Calculated properties

When Ba2PdGa3Ge4 in P-4m2 is calculated with r2SCAN, the unscreened plasma energy of free electrons is 3.90 eV, the least unscreened plasma energy over polarisations is 1.25 eV, the lowest plasmon is 12.35 eV, the plasmonic quality −ε1/ε2 at 633 nm is 0.20, the sunlight absorbed by an opaque piece is 40 % and the daylight through a 10 nm film is 27 %.
When hexagonal DyRhIn in No. 189 is calculated with r2SCAN (remark: metallic, and in good metals electrons carry most of the heat), the bulk over shear modulus is 3.39, the longitudinal sound speed is 3.88 km/s, the transverse sound speed is 1.78 km/s, the mean sound speed is 2.01 km/s, the Debye temperature is 217 K and the minimum lattice thermal conductivity is 0.55 W/(m K).
We ran r2SCAN on Ba2AuIn3Al4 in P-4m2 and found that its colour CIELAB (L*) is 81, its colour CIELAB (a*) is 0.00, its colour CIELAB (b*) is 0.00 and its colour CIELAB (C*) is 0.00.
We ran r2SCAN+rVV10 on monoclinic La4Sb2PN2 in No. 12 and found that its colour CIELAB (L*) is 59, its colour CIELAB (a*) is -1, its colour CIELAB (b*) is -6 and its colour CIELAB (C*) is 6.